First-principles data

Al2 C1 S1 (P3m1, trigonal)
functional: PET-OMAD-S (machine-learned potential)
elastic tensor component C$_{44}$: 43.52 GPa
ν$_{VRH}$: 0.244
longitudinal sound speed in the polycrystalline material: 8.201 km/s
transverse elastic wave velocity in the polycrystal: 4.773 km/s
Debye temperature from elastic constants: 634.3 K

Ag2 As2 Ce1 (P$\bar{3}$m1, trigonal)
functional: PET-OMat-S (machine-learned potential)
elastic tensor component C$_{44}$: 23.24 GPa
ν$_{VRH}$: 0.315
longitudinal sound speed in the polycrystalline material: 3.946 km/s
transverse elastic wave velocity in the polycrystal: 2.049 km/s
Debye temperature from elastic constants: 242.7 K

As1 Li1 O2 (R$\bar{3}$m, rhombohedral)
functional: SevenNet-l3i5+D3(BJ) (machine-learned potential)
elastic tensor component C$_{44}$: 53.35 GPa

La5 O9 Y1 (P3m1, trigonal)
functional: MACE-MPA-0 (machine-learned potential)
elastic tensor component C$_{44}$: 57.84 GPa
ν$_{VRH}$: 0.383
longitudinal sound speed in the polycrystalline material: 4.807 km/s
transverse elastic wave velocity in the polycrystal: 2.095 km/s
Debye temperature from elastic constants: 279.0 K

Ba2 Hf1 Te4 (I4/mmm, tetragonal)
functional: MACE-MPA-0 (machine-learned potential)
elastic tensor component C$_{44}$: 13.28 GPa
ν$_{VRH}$: 0.306
longitudinal sound speed in the polycrystalline material: 3.259 km/s
transverse elastic wave velocity in the polycrystal: 1.722 km/s
Debye temperature from elastic constants: 169.6 K

Al1 Ni6 Pt1 (P4/mmm, tetragonal)
functional: EAM (force field)
elastic tensor component C$_{44}$: 83.97 GPa
ν$_{VRH}$: 0.338
longitudinal sound speed in the polycrystalline material: 4.841 km/s
transverse elastic wave velocity in the polycrystal: 2.396 km/s
Debye temperature from elastic constants: 352.4 K

infinite-layer SrCuO$_{2}$
functional: MACE-MPA-0 (machine-learned potential)
elastic tensor component C$_{44}$: 42.49 GPa
ν$_{VRH}$: 0.260
longitudinal sound speed in the polycrystalline material: 5.867 km/s
transverse elastic wave velocity in the polycrystal: 3.341 km/s
Debye temperature from elastic constants: 463.3 K

hcp Mg (P6$_{3}$/mmc, hexagonal), hcp (A3) input geometry
functional: PET-OMat-S (machine-learned potential)
elastic tensor component C$_{44}$: 18.83 GPa
ΔE (vs. P63/mmc phase): -6.12 meV/atom
ν$_{VRH}$: 0.241
longitudinal sound speed in the polycrystalline material: 5.691 km/s
transverse elastic wave velocity in the polycrystal: 3.325 km/s
Debye temperature from elastic constants: 387.9 K
measured: C44 16.4 GPa (single crystal, 298 K), Poisson's ratio 0.29 (isotropic), longitudinal speed of sound 5.77 km/s (ultrasonic), transverse speed of sound 3.1 km/s (293 K), Debye temperature 330 K (hexagonal)

In1 N2 Sc1 (P3m1, trigonal)
functional: PET-OMAD-S (machine-learned potential)
elastic tensor component C$_{44}$: 43.89 GPa
ν$_{VRH}$: 0.349
longitudinal sound speed in the polycrystalline material: 6.185 km/s
transverse elastic wave velocity in the polycrystal: 2.979 km/s
Debye temperature from elastic constants: 406.4 K

Al1 Ga2 Sb3 (I$\bar{4}$m2, tetragonal)
functional: PET-OMat-S (machine-learned potential)
elastic tensor component C$_{44}$: 37.73 GPa
ν$_{VRH}$: 0.239
hardness (Vickers, empirical estimate): 4.504 GPa
longitudinal sound speed in the polycrystalline material: 4.218 km/s
transverse elastic wave velocity in the polycrystal: 2.470 km/s
Debye temperature from elastic constants: 262.1 K

Br2 K1 Tl1 (P$\bar{3}$m1, trigonal)
functional: MACE-MPA-0 (machine-learned potential)
elastic tensor component C$_{44}$: 10.00 GPa
ν$_{VRH}$: 0.365
longitudinal sound speed in the polycrystalline material: 2.550 km/s
transverse elastic wave velocity in the polycrystal: 1.176 km/s
Debye temperature from elastic constants: 117.2 K

hexagonal-diamond Ge (P6$_{3}$/mmc, hexagonal)
functional: PET-OMAD-S (machine-learned potential)
elastic tensor component C$_{44}$: 36.91 GPa
ν$_{VRH}$: 0.217
hardness (Vickers, empirical estimate): 6.331 GPa
longitudinal sound speed in the polycrystalline material: 4.681 km/s
transverse elastic wave velocity in the polycrystal: 2.813 km/s
Debye temperature from elastic constants: 326.9 K
measured: Ge (Fd-3m): microindentation hardness 7.8 GPa, longitudinal speed of sound 5.41 km/s, transverse speed of sound 3.26 km/s, Debye temperature 374 K; Ge (diamond, Fd-3m): Poisson's ratio 0.27 (300 K)

As3 Cd2 Cs5 (I4/mmm, tetragonal)
functional: PET-OMat-S (machine-learned potential)
elastic tensor component C$_{44}$: 7.94 GPa
ν$_{VRH}$: 0.311

Ba4 Bi3 Na1 O1 (I4/mcm, tetragonal)
functional: MACE-MPA-0 (machine-learned potential)
elastic tensor component C$_{44}$: 17.86 GPa
ν$_{VRH}$: 0.247
longitudinal sound speed in the polycrystalline material: 2.687 km/s
transverse elastic wave velocity in the polycrystal: 1.558 km/s
Debye temperature from elastic constants: 154.6 K

In2SeS (R3m)
functional: PET-OMAD-S+D3(BJ) (machine-learned potential)
elastic tensor component C$_{44}$: 18.16 GPa

RuCuAl2 (P4/mmm)
functional: PET-OMat-S (machine-learned potential)
elastic tensor component C$_{44}$: 99.21 GPa